We ran HSE06-D3(BJ) on r2SCAN+rVV10 geometries on one H2O molecule on free-standing monolayer h-BN with a triangular nine-atom hole (six B and three N) whose 9 rim atoms each carry one H (in its physisorption well on the way out) and found that its theoretical occupied–unoccupied gap at the Brillouin-zone centre (96-atom periodic sheet) is 5.20 eV.